Simulation summary

We ran HSE06-D3(BJ) on r²SCAN+rVV10 geometries on monolayer ZrSe2 on a polar monolayer of α-In2Se3-type In2S3 (1×1 on 1×1 cells, the polar layer strained to fit, the polar layer's dipole towards ZrSe2, which lies on its fourfold side) (remark: not checked against measurements) and found that its electrostatic potential step (vacuum above minus below) is 1.721 V.